HSE06+D3(BJ) gives CTe₂ (R3̄c) a calculated smallest valence-to-conduction band gap at the same k-point of 1.692 eV.
MVS gives ordered SrCaSi₀.₅Ge₀.₅ (Imma) (+3% biaxial strain in (001), no Poisson relaxation) a calculated smallest valence-to-conduction band gap at the same k-point of 1.163 eV.
HSE06 hybrid DFT predicts that ordered SrCaMg₀.₅Cd₀.₅P₂ (Cm) (+1% uniaxial strain parallel to [100]) has a calculated smallest valence-to-conduction band gap at the same k-point of 2.051 eV.
r2SCAN+D3(BJ) predicts that CH3GeNO (Pnma) has a calculated smallest valence-to-conduction band gap at the same k-point of 5.566 eV.